{"compound": "Ag3Bi2CsRb2", "space_group": "R-3m", "system": "Hg-for-Ag substitution (HgAg), 1 in 12", "method": "DFT (r2SCAN)", "remark": "doubtful: the k-mesh, or the interpolation on it, may be too coarse", "mean dopant–neighbour distance over the 2 closest atoms [Å]": 3.203, "relative change in volume per atom [%]": 0.411}
{"compound": "CsCaI3 (cesium calcium iodide)", "space_group": "R-3c", "system": "Se-for-I substitution (SeI), 1 in 18", "method": "hybrid DFT (HSE06)", "mean dopant–neighbour distance over the 2 closest atoms [Å]": 2.898}
{"compound": "Sn6SiO8", "space_group": "F-43m", "system": "Re substituting for Sn, 16.7% Re", "method": "DFT (r2SCAN)", "mean dopant–neighbour distance over the 2 closest atoms [Å]": 1.861, "relative change in volume per atom [%]": -9.209}
{"compound": "SiO2", "space_group": "C2/m", "system": "Ge substituting for O (site 8 of 8), 1 in 24", "method": "hybrid DFT (HSE06)", "mean dopant–neighbour distance over the 2 closest atoms [Å]": 2.403, "relative change in volume per atom [%]": -4.461}
{"compound": "Ba2F5", "space_group": "Ibam", "system": "Se-for-F substitution (SeF) (site 2 of 3), 1 in 20", "method": "DFT (r2SCAN)", "mean dopant–neighbour distance over the 2 closest atoms [Å]": 1.921, "relative change in volume per atom [%]": 16.75}
{"compound": "Ni2O7Y2", "space_group": "Fd-3m", "system": "P-for-O substitution (PO) (next to 2 Ni), 1 in 28", "method": "DFT (r2SCAN)", "mean dopant–neighbour distance over the 2 closest atoms [Å]": 1.662, "relative change in volume per atom [%]": 6.009}
{"compound": "antiperovskite tetracobalt nitride", "system": "Cd-for-Co substitution (CdCo) (14-fold site), 6.25% Cd", "method": "DFT (PBEsol)", "mean dopant–neighbour distance over the 2 closest atoms [Å]": 2.119, "relative change in volume per atom [%]": 4.958}
{"compound": "Li2B4O7 (LTB)", "space_group": "I41cd", "system": "F-for-O substitution (FO) (site 3 of 4), 1 in 28", "method": "hybrid DFT (HSE06)", "remark": "doubtful: a label or description may not fit the structure that was computed", "mean dopant–neighbour distance over the 2 closest atoms [Å]": 1.673}
{"compound": "delafossite CuInO2", "space_group": "R-3m", "system": "Zr substituting for Cu, 1 in 13", "method": "DFT (r2SCAN)", "mean dopant–neighbour distance over the 2 closest atoms [Å]": 2.057, "relative change in volume per atom [%]": 1.362}
{"compound": "CaO7Ti2Zr", "space_group": "C2", "system": "P-for-O substitution (PO) (site 3 of 4), 1 in 21", "method": "hybrid DFT (HSE06)", "mean dopant–neighbour distance over the 2 closest atoms [Å]": 2.510, "relative change in volume per atom [%]": 2.415}
{"compound": "MgC2 (magnesium acetylide)", "space_group": "P42/mnm", "system": "Br-for-Mg substitution (BrMg), 1 in 16", "method": "hybrid DFT (HSE06)", "remark": "doubtful: the cell's symmetry or starting geometry may have kept it from a lower structure", "mean dopant–neighbour distance over the 2 closest atoms [Å]": 2.097}
{"compound": "ClI2Ti", "space_group": "Ama2", "system": "Zr-for-Ti substitution (ZrTi), 1 in 8", "method": "r2SCAN+rVV10", "mean dopant–neighbour distance over the 2 closest atoms [Å]": 2.547}
{"compound": "BF5Zn", "space_group": "C2/c", "system": "Bi-for-Zn substitution (BiZn), 1 in 4", "method": "hybrid DFT (HSE06)", "mean dopant–neighbour distance over the 2 closest atoms [Å]": 2.241, "relative change in volume per atom [%]": 10.70}
{"compound": "CdCs2S2", "space_group": "Ibam", "system": "Br-for-S substitution (BrS), 1 in 12", "method": "hybrid DFT (HSE06)", "remark": "doubtful: the result may have an error that comes from the set-up or the analysis", "mean dopant–neighbour distance over the 2 closest atoms [Å]": 3.420}
{"compound": "Ba2CuO7Si2", "space_group": "P-421m", "system": "S-for-O substitution (SO) (site 1 of 3), 1 in 28", "method": "DFT (r2SCAN)", "mean dopant–neighbour distance over the 2 closest atoms [Å]": 2.145, "relative change in volume per atom [%]": 2.514}
{"compound": "Ba2Fe3O8Y", "space_group": "P4/mmm", "system": "Br-for-O substitution (BrO) (site 1 of 3), 6.25% Br", "method": "DFT (r2SCAN)", "remark": "not the ground state", "mean dopant–neighbour distance over the 2 closest atoms [Å]": 2.681, "relative change in volume per atom [%]": 18.80}